BEEF-vdW gives the (010) surface of ZnBi2O4 (space group C2/m) (6.8 Å film) an IP of 5.78 eV. HISS+SOC predicts that Li₃NbO₄(100) surface (space group #139) (4.1 Å film) has an IP of 7.59 eV.